Simulation summary

Na3LiS4 (space group C222) | DFT (PBEsol) | mean distance from Na to its 4 nearest neighbours 2.783 Å
K2NaLiAg4I8 (space group P222) | r2SCAN meta-GGA | mean distance from Na to its 4 nearest neighbours 3.003 Å
NaAgAlBS4 (space group C2) | DFT (PBEsol) | mean distance from Na to its 4 nearest neighbours 2.598 Å
ordered Na0.125Li0.875O (space group Imm2) | HSE06 hybrid DFT | mean distance from Na to its 4 nearest neighbours 2.184 Å